Simulation summary

1. Pb3SnS2Te2 in Cm, monoclinic: hybrid DFT (HSE06) calculated bandgap energy 1.00 eV
2. ZrAuGa in P63/mmc, hexagonal: hybrid DFT (HSE06) calculated bandgap energy 0.00 eV
3. CdInBiSe in R3m: DFT (r2SCAN) volume 33.8 Å3/atom
4. Y2Cr2In in Cmmm, orthorhombic: DFT (PBEsol) mean density of states in a window of roughly ±0.4 eV centred on E_F 1.042 states/eV per atom, G_Hill 29.92 GPa, Hill-averaged Young's modulus 79.71 GPa, highest Gamma-point phonon wavenumber of the calculated cell 305.9 1/cm, Poisson's ratio (Hill) 0.332, polycrystalline P-wave velocity 4.341 km/s
5. Nb2Pd3Pt3 in Pmmm, 1 + 1 superlattice: BEEF-vdW calculated bandgap energy 0.00 eV
6. WMoRuRh in P4mm, tetragonal, 1 + 1 superlattice: TM (remark: doubtful: it includes the strain energy of another functional's geometry) ΔE_f -0.05 eV per atom
7. Cu3AsSe2S2 in P-42m, tetragonal, 2 + 2 superlattice: hybrid DFT (HSE06) (remark: doubtful: it includes the strain energy of another functional's geometry) ΔE_f -0.22 eV per atom
8. PdAl2 in Fm-3m, cubic: DFT (r2SCAN) mean density of states in a window of roughly ±0.4 eV centred on E_F 0.369 states/eV per atom